Calculated properties

## NbSnS2Se2 [P3m1, trigonal]
rev-vdW-DF2 results
volume: 22.1 A^3/atom

## Ga2AsP [Cm, monoclinic]
GGA-PBEsol results
me*: 0.15 m₀

## tantalum molybdenum nitride (TaMoN2) [P-6, hexagonal]
PET-OMat-S (machine-learned potential) results
remark: without LO-TO splitting
highest-frequency Γ mode without LO–TO splitting: 669 1/cm

## BiSbSe3 [R3m]
PBE+D4 results
GH: 26.82 GPa
Hill-averaged Young's modulus: 66.49 GPa
elastic stiffness coefficient c11: 93.72 GPa
elastic stiffness coefficient c12: 25.17 GPa
elastic stiffness coefficient c13: 27.26 GPa
elastic stiffness coefficient c33: 50.84 GPa